{"compound": "ordered Hg₀.₇₅Zn₀.₂₅S", "space_group": "Amm2, No. 38", "system": "atomic ordering with Ima2 symmetry", "method": "HSEsol", "remark": "doubtful: it includes the strain energy of another functional's geometry", "energy relative to the P4̄3m ordering [meV atom⁻¹]": 10.87}
{"compound": "NaAu3ZrTe4", "space_group": "Ima2", "method": "WC", "remark": "doubtful: it includes the strain energy of another functional's geometry", "energy relative to the P4̄3m ordering [meV atom⁻¹]": 72.19}
{"compound": "ScB₃N₄", "space_group": "Amm2, No. 38", "system": "atomic ordering with Imm2 symmetry", "method": "RPA@r2SCAN", "remark": "doubtful: a label or description may not fit the structure that was computed", "energy relative to the P4̄3m ordering [meV atom⁻¹]": -237.7}
{"compound": "HgZn3S4", "space_group": "Amm2", "system": "Ima2 order", "method": "PBEsol", "energy relative to the P4̄3m ordering [meV atom⁻¹]": 8.189}